I4/mmm Ba2PbO4(110) on P3121 GeO2(10-10) | r²SCAN+rVV10 with HSE06 band edges | valence band offset Ev(Ba2PbO4) − Ev(GeO2) 1.74 eV | conduction band offset Ec(Ba2PbO4) − Ec(GeO2) -1.28 eV
Pm-3m Ca3SnO(110)/F-43m CdS(110) stack | r²SCAN+rVV10 with HSE06 band edges | valence band offset Ev(Ca3SnO) − Ev(CdS) 2.57 eV | conduction band offset Ec(Ca3SnO) − Ec(CdS) 0.698 eV
Fm-3m RbF(100)/P4_2/mnm SnO2(100) stack | r²SCAN+rVV10 with HSE06 band edges | valence band offset Ev(RbF) − Ev(SnO2) 1.52 eV | conduction band offset Ec(RbF) − Ec(SnO2) 6.41 eV
I-42d ZnSnAs2(110)/P4mm BaTiO3(110) stack | r²SCAN+rVV10 with HSE06 band edges | valence band offset Ev(ZnSnAs2) − Ev(BaTiO3) 3.22 eV | conduction band offset Ec(ZnSnAs2) − Ec(BaTiO3) 0.577 eV
Pm-3m LaAlO3(110)/P-4m2 HgCdTe2(112) [zincblende (110)] stack | r²SCAN+rVV10 with HSE06 band edges | valence band offset Ev(LaAlO3) − Ev(HgCdTe2) -2.68 eV | conduction band offset Ec(LaAlO3) − Ec(HgCdTe2) 1.76 eV
Fm-3m Rb2TeCl6(100)/P4_2/mcm AgTaF6(001) stack | r²SCAN+rVV10 with HSE06 band edges | valence band offset Ev(Rb2TeCl6) − Ev(AgTaF6) 1.67 eV | conduction band offset Ec(Rb2TeCl6) − Ec(AgTaF6) -0.452 eV
P-3m1 MgAl2C2(10-11)/P4_2/mnm SnO2(110) stack | r²SCAN+rVV10 with HSE06 band edges | valence band offset Ev(MgAl2C2) − Ev(SnO2) 3.51 eV | conduction band offset Ec(MgAl2C2) − Ec(SnO2) 3.18 eV
P2_1/m PbTi3O7(001)/Fdd2 PtF4(110) stack | r²SCAN+rVV10 with HSE06 band edges | valence band offset Ev(PbTi3O7) − Ev(PtF4) 1.06 eV | conduction band offset Ec(PbTi3O7) − Ec(PtF4) 1.04 eV
P6_3/mmc Al5C3N(0001)/Fm-3m CaS(100) stack | r²SCAN+rVV10 with HSE06 band edges | valence band offset Ev(Al5C3N) − Ev(CaS) 1.04 eV | conduction band offset Ec(Al5C3N) − Ec(CaS) -0.0524 eV
R-3m RbYS2(10-14)/Fm-3m PbSe(110) stack | r²SCAN+rVV10 with HSE06 band edges | valence band offset Ev(RbYS2) − Ev(PbSe) -1.19 eV | conduction band offset Ec(RbYS2) − Ec(PbSe) 1.72 eV
P2_1/m Bi2In4S9(001)/F-43m GaAs(110) stack | r²SCAN+rVV10 with HSE06 band edges | valence band offset Ev(Bi2In4S9) − Ev(GaAs) -1.19 eV | conduction band offset Ec(Bi2In4S9) − Ec(GaAs) -0.187 eV
F-43m CdS(111)A/R-3m Sb2Te2Se(0001) stack | r²SCAN+rVV10 with HSE06 band edges | valence band offset Ev(CdS) − Ev(Sb2Te2Se) -0.720 eV | conduction band offset Ec(CdS) − Ec(Sb2Te2Se) 1.18 eV